Computed values

compound	symmetry	method	conduction-band effective mass [m_0]
Cl4 I2 K2 Re1	I4/mmm, #139	r2SCAN+rVV10	5.90
Ge1 Sr4 Te5	I4, #79	r2SCAN+rVV10	0.43
As1 Cu1 In2 S2	I-4m2, #119	HSE06+SOC	0.10
B3 Ca4 O10 Y1	Cm, #8	DFT (r2SCAN)	0.70
KC6OF5·2H2O	C2/c	r2SCAN+rVV10	0.75
F6 Si1 Zn1	P-31c, #163	DFT (r2SCAN)	0.58
I6 Li2 Te1	R-3, #148	r2SCAN+rVV10	2.70
Ca2MnSbO6	P21/m	r2SCAN+U	1.40
LaRh2O6	P-31m	DFT (r2SCAN)	12.00
Cs2 F7 Rb1 Si1	Cmmm, #65	DFT (r2SCAN)	0.48
O4 P1 Rb3	Pnma, #62	DFT (r2SCAN)	0.53
Fr2KYF6	Fm-3m	DFT (r2SCAN)	0.43
K2TcI2Br4	C2/m	r2SCAN+rVV10	3.60
Au1 S2 Y1	R-3m, #166	r2SCAN+rVV10	0.61
In1 La1 O1 Se2	Aem2, #39	DFT (r2SCAN)	1.10
C16H15ClN2O	P-1	r2SCAN+rVV10	3.20